Task: estimate the PBE result for Ba4SrZr5O15 in Cmmm (+2.25% biaxial strain in the (001) plane).
Answer: direction-averaged hole mass m_h (harmonic mean) 1.330 m_e and direction-averaged in-plane stress σ_ip (positive for tension) 6.606 GPa

Task: estimate the AM05 result for Y3Al2BN6 in P3m1.
Answer: computed VBM–CBM gap 1.70 eV